{"formula": "YMgB", "sg": "Cmcm, No. 63", "xc": "r²SCAN", "CIELAB lightness L*": 82, "a* value": 0.00, "CIE b*": 2, "colour coordinate C* (CIELAB)": 2}